{"compound": "La₃ZrPd₁₂", "space_group": "P4/mmm", "method": "r²SCAN", "shear modulus [GPa]": 54, "Young's modulus [GPa]": 143}
{"compound": "Y2Cu2Zn", "space_group": "Immm", "method": "r²SCAN", "remark": "the magnetic order is undecided", "net moment [μB/atom]": 0.1}